First-principles data

PET-OMat-S (machine-learned potential) predicts that monoclinic Si7C6Ge (space group Cm, monoclinic) has an enthalpy of formation of -0.1 eV per atom.